r2SCAN meta-GGA gives a Zn atom (neighbours O at 1.93, 1.95 and 2.18 Å; H at 1.60 Å; nearest metal Zn at 2.82 Å; 1.6 Å from the defect) at interstitial H (charge -1; as H on metal; nearest metals Zn at 1.6 Å, Zn at 1.8 Å, In at 2.6 Å, Ga at 3.1 Å and Ga at 3.4 Å) in amorphous In-Ga-Zn oxide (In:Ga:Zn = 2:3:1) (remark: such values missed their lab check; a learned potential made the glass; usually not the lowest form at this charge; includes a lasting rearrangement of the glass) a ⁶⁷Zn C_Q of 29.2 MHz and an EFG tensor asymmetry of 0.38.